compound & symmetry & method & result & lab value \\
\hline
ThTi2O6 & C2/m & DFT-r2SCAN & calculated density 6.06 g/cm^3; energy relative to competing phases 0 meV per atom; crystal binding energy relative to isolated atoms 7.21 eV per atom & density 6.13 g/cm³ (synthetic, calcined hydroxides, X-ray diffraction) \\
Cu2HgSiSe3S & Pmn21 & r2SCAN+rVV10 & calculated density 6.09 g/cm^3; energy relative to competing phases 10 meV per atom; crystal binding energy relative to isolated atoms 3.50 eV per atom & - \\
Gd3ScMo6O24 & P1 & DFT-r2SCAN & calculated density 5.38 g/cm^3; energy relative to competing phases 20 meV per atom; crystal binding energy relative to isolated atoms 6.14 eV per atom & - \\
Sr4BiNbV6O22 & P1 & DFT-r2SCAN & calculated density 4.57 g/cm^3; energy relative to competing phases 45 meV per atom; crystal binding energy relative to isolated atoms 5.92 eV per atom & - \\
Mg$_7$In$_8$MoF$_{40}$ & P$\bar{1}$, No. 2 & DFT-r2SCAN & calculated density 4.30 g/cm^3; energy relative to competing phases 56 meV per atom; crystal binding energy relative to isolated atoms 4.39 eV per atom; D(E$_F$) 0.06 per eV per atom & - \\
NaHf$_5$Te$_{10}$ & P$\bar{1}$, No. 2 & r2SCAN+rVV10 & calculated density 7.22 g/cm^3; energy relative to competing phases 2 meV per atom; crystal binding energy relative to isolated atoms 4.72 eV per atom; D(E$_F$) 0.34 per eV per atom & - \\
ZrCd$_7$Sb$_{16}$ & C2, No. 5 & r2SCAN+rVV10 & calculated density 6.35 g/cm^3; energy relative to competing phases 121 meV per atom; crystal binding energy relative to isolated atoms 2.49 eV per atom; D(E$_F$) 0.14 per eV per atom & - \\
SrAu2In2 & Pnma & DFT-r2SCAN & calculated density 9.52 g/cm^3; energy relative to competing phases -15 meV per atom; crystal binding energy relative to isolated atoms 3.33 eV per atom; D(E$_F$) 0.43 per eV per atom & - \\